Simulation summary

| Compound | System | Method | Remark | Result |
|---|---|---|---|---|
| a free-standing (001) film of 6 cation layers cut from monoclinic (P21/c) Hf0.5Zr0.5O2 | Hf and Zr in alternate planes, 2×1 cell, bare, doped with 1 La for Hf and 1 F for O per 53 Å² cell, dopants in the second cation layer at the face with the lower vacuum level before doping | r²SCAN on r²SCAN+rVV10 geometries | not checked against measurements | E_sol, La from hexagonal La2O3 and HF, monoclinic HfO2 and H2O given off -0.814 eV per La; Δ(ΔE_vac) on doping (higher minus lower vacuum-level face of the undoped film) -0.59 eV |
| a free-standing (001) film of 6 cation layers cut from antipolar orthorhombic (Pbca) ZrO2 | indexed on a 10.1 × 5.3 × 5.1 Å cell, bare, doped with 2 La for Zr and 1 O vacancy per 53 Å² cell, dopants in the middle layers | PBEsol on r²SCAN+rVV10 geometries | not checked against measurements; the doped film is only metastable | ΔE_sol(La) (hex. La2O3 in, monoclinic ZrO2 out) 0.259 eV per La; abs. change in face-to-face E_vac offset (doped vs. undoped) 0.44 eV |
| suspended 6-cation-layer-thick TiO2 membrane cut parallel to the (101) plane of anatase (I41/amd) | 2×1 cell, bare, doped with 1 La for Ti and 1 interstitial H per 39 Å² cell, dopants in the outermost cation layer | LDA on r²SCAN+rVV10 geometries | not checked against measurements | solution energy (taking up hexagonal La2O3 and H2O and giving off rutile TiO2) -0.278 eV per La; Δ(E_vac,near − E_vac,far) on doping (faces near to and far from the dopants) -2.19 eV |